DFT results

transition-state theory on r2SCAN+rVV10 gives the etch step (*Ge)3Ge(OH) + H2O(g) + NH3(g) → (*Ge)2Ge(OH)2 + *GeH + NH3(g) (H2O breaking the Ge-Ge back bond, with NH3 as the proton's relay) on H/Ge(111) at a coverage of one H on every top-layer Ge atom (1.25 nm² cell) (remark: this method missed its lab check on barriers) a log₁₀[k(25 °C)/s⁻¹] for reaction from the adsorbed complex of -27.5, a log₁₀[k(250 °C)/s⁻¹] for reaction from the adsorbed complex of -10.9 and a log₁₀[k(600 °C)/s⁻¹] for reaction from the adsorbed complex of -2.0.
RPBE//r2SCAN+rVV10 predicts that the reaction Zr(CH3CN)* + 4 F* → Zr vacancy + ZrF4(CH3CN)(g) at a top Zr atom (originally bonded to 6 F; already out on the surface, 6.4 Å from its lattice site) on fluorine-terminated m-ZrO2(-111) with a F surface density of 18.0 nm⁻² (in a rebuilt form of the surface, 1.33 nm² cell) (remark: not checked against measurements; includes a rearrangement of the surface; the surface has many rebuilt forms, and lower ones may exist; the surface is metastable, as it has a lower form) has an energy required for desorption of the etch product of 0.55 eV.
r2SCAN predicts that an In atom (with a share of the trapped electrons; neighbours O at 2.14, 2.15 and 2.20 Å; nearest metal Ga at 2.77 Å; 1.7 Å from the defect) at an O vacancy holding one H (charge -1; as H on metal; the missing O was bonded to 2 In and 1 Ga; nearest metals Ga at 1.6 Å, In at 1.7 Å, In at 2.4 Å, Zn at 3.3 Å and Zn at 3.7 Å) in amorphous In-Ga-Zn-O (In:Ga:Zn = 5:1:6) (remark: not checked against measurements; a learned potential made the glass; it may ionize in a larger cell; metals trap two of the electrons, and in HSE06 such forms are almost never as stable as charge +1; without the cell's charged background, about 0.2 eV higher per unit of positive charge; with the core hole its sign may differ) has an initial-state In 1s core-level shift (CLS) from the mean In binding energy in the defect-free film of 0.25 eV and an initial-state In 1s core-level binding energy shift relative to the same atom in the defect-free structure of -0.09 eV.
HSE06 ΔSCF predicts that an O atom (bonded to 2 Si at 1.62 to 1.66 Å with an angle of 142°; 3.3 Å from the defect's centre; 0.9 Å into the amorphous SiO2 from the interface) at a Si dangling bond (backed by three Si, a centre of the Pb family) (charge 0; spin moment 1 μB; 0.8 Å into the Si0.75Ge0.25 from the interface) in a stack of SiO2 on Si0.75Ge0.25(110) pseudomorphic to Si (remark: atoms' shifts narrowly missed their lab check; one small model of the interface; the mean of any spin-split line) has an O 1s CLS vs. mean BE inside defect-free a-SiO2 of -0.90 eV.
ωB97X-D3(BJ) predicts that the gas-phase ligand exchange NiH(tmeda)Cl + AlH3 → NiH2(tmeda) + AlH2Cl (tmeda: tetramethylethylenediamine) (remark: a ground state's spin is unsure) has a reaction entropy change ΔS at 298 K and a pressure of 1 bar of -6.2 J/(mol K) and a ZPE correction to ΔH_rxn of 7.2 kJ mol⁻¹.
r2SCAN predicts that vacancy-assisted Os migration in cubic TiC [Fm-3m] (on Ti's site, paired with a vacancy of Ti) has a Q_B(Os, TS) from Bader charge analysis of 0.94 e, a transition-state osmium magnetic moment of 0 μB, a saddle-point relaxation volume of 9.1 Å^3 and a minimum Os-C distance at the transition state of 1.88 Å.
r2SCAN molecular dynamics gives one impact of a neutral 5 eV Cl atom on a-SiO2 with F (reconstructed) (incident along the normal, on a line that passes 0.56 Å from F 1.4 Å below the top and 0.92 Å from Si 2.3 Å below the top, slab at 0 K, depths below the host's highest atom, negative above it) (remark: the total energy wasn't well conserved; one trajectory, not a mean; a learned potential made the glass) an E_kin,slab(t = 1.3 fs) of 0.00 eV, an E_kin,slab(t = 13.3 fs) of 0.01 eV, an E_kin,slab(t = 25.5 fs) of 0.04 eV, an E_kin,slab(t = 36.1 fs) of 1.12 eV, an E_kin,slab(t = 44.8 fs) of 2.85 eV and an E_kin,slab(t = 82.2 fs) of 1.66 eV.
PBE0-D3(BJ)/SMD//B3LYP-D4 predicts that the aqueous cleavage of the Ti-O bond of Ti(OH)F2-OTi(OH)3 (a cluster model of TiO2) by water (3 further explicit waters, in pure water, hydrolysis) (remark: this method missed its lab check; the metal has fewer neighbors than in many solids, so may react far more easily than its film; the metal may hold too few waters; ωB97M-V's barriers on metals are below measured ones; forms with a further bridge, which can be much lower, were left out) has a Gibbs free energy barrier at 25 °C (largest rise from the reactants or any preceding minimum) of 31.2 kJ mol⁻¹ and a lg(k/s⁻¹) per bond from Eyring theory in pure H2O at 25 °C of 7.3.
PBEsol on r2SCAN+rVV10 geometries predicts that perovskite BaTiO3 with 1 In for Ti and 1 Nb for Ti in 8 formula units (lowest arrangement found, stress-free, space group Cm, pseudocubic axes a ≤ b ≤ c) (remark: not checked against measurements) has a mean O Born charge Z* parallel to a of -2.94 e, a site-averaged b-axis Born effective charge of oxygen of -2.94 e and a site-averaged BEC of O along c of -2.79 e.
r2SCAN+rVV10 predicts that the reaction Sn-O + H2O → Sn-OH + H-O of one molecule with one Sn-O bond in vitreous ZnSnO3 (at one 2.03 Å bond picked as typical, with the attacked Sn bonded to 6 O, and the leaving O to 1 Zn and 2 Sn at angles of 106° and 128° to the bond, in the product) (remark: a learned potential made the glass; other bonds change too; the molecule falls apart with no barrier; the attacked bond doesn't fully break) has a partial charge of the attacked tin from Bader analysis of 2.54 e, a Bader charge q(O) of the leaving atom of -1.32 e, a Bader effective charge of the O atom originating from the molecule of -1.27 e and a Bader effective charge of the H atom that undergoes transfer of 0.65 e.
r2SCAN molecular dynamics gives one impact of a neutral 50 eV Ne atom on bare monoclinic HfO2(-111) (incident along the normal, on a line that passes 0.80 Å from O 1.2 Å below the top and 1.59 Å from Hf 1.2 Å below the top, slab at 0 K, depths below the host's highest atom, negative above it) (remark: one trajectory, not a mean) an E_kin,slab(t = 16.7 fs) of 15.60 eV, an E_kin,slab(t = 22.2 fs) of 16.54 eV, an E_kin,slab(t = 93.9 fs) of 21.87 eV, an E_kin,slab(t = 212.1 fs) of 17.50 eV, an E_kin,slab(t = 327.9 fs) of 13.45 eV and an E_kin,slab(t = 513.9 fs) of 12.18 eV.
ωB97X-D3(BJ) predicts that the gas-phase reaction between MoI4 and SiCl2 yielding the insertion product Mo(SiCl2I)I3 (remark: the bond is only partly broken in the product) has a Hirshfeld charge of the molybdenum atom in the product of 0.26 e and a Hirshfeld charge of the silicon atom in the product of 0.17 e.
B3LYP-D4/C-PCM predicts that the aqueous Ge(SiH3)(OH)2-SiH3 + OH⁻ reaction (Ge–Si cleavage, SiGe cluster model) (1 further explicit water, etchant at 1 mol/L, associative path) (remark: this method missed its lab check; with so few waters the barrier may be far off; ωB97M-V's barriers for Ge and SiGe are far above those from measured etch rates) has a free-energy increase ΔG at 25 °C between the two states identified by ωB97M-V as setting the barrier of 75.0 kJ mol⁻¹.
harmonic transition-state theory on optB88-vdW//rev-vdW-DF2 predicts that the elementary step HCOOH* → HCO* + OH* on the Ru(0001) surface precovered by cyclohexa-1,3-diene (1.3 per nm²) (1.59 nm² cell, chd: 1,3-cyclohexadiene) (remark: the same calculation in rev-vdW-DF2 missed its lab check on clean surfaces' barriers; an adsorbed state may be short-lived; the search may have missed a lower arrangement of the layer) has a log10 of the backward rate constant in site⁻¹ s⁻¹ at 300 °C and unit coverages of 5.8.
transition-state theory on ωB97M-V//r2SCAN+rVV10 gives the reaction SbH3(g) → SbH2* + H* (dissociative adsorption; SbH2 goes to the Ga atom and H to the As atom) at two bonded surface atoms (bare Ga and bare As) on adsorbate-free GaAs(110) (1.35 nm² cell) (remark: r2SCAN+rVV10 missed its lab check on barriers) a log10 of the number of barrier crossings per second per free site from the gas at 1 Torr, 400 °C of -2.3, a log10 of the number of barrier crossings per second per free site from the gas at 1 Torr, 550 °C of -1.3, a log10 of the number of barrier crossings per second per free site from the gas at 1 Torr, 700 °C of -0.7, a lg(k/s⁻¹), adsorbed state → TS, at 400 °C of 3.5, a lg(k/s⁻¹), adsorbed state → TS, at 550 °C of 5.2 and a lg(k/s⁻¹), adsorbed state → TS, at 700 °C of 6.4.
r2SCAN predicts that Mn_i in cubic BN (in the lowest form on its migration path) (remark: a rival form or path lies close; not checked against measurements) has a defect relaxation volume in charge state +2 at E_F = E_VBM of 15.2 Å^3 and a charge-state +2 relaxation volume, Fermi level pinned to the conduction band edge of 16.3 Å^3.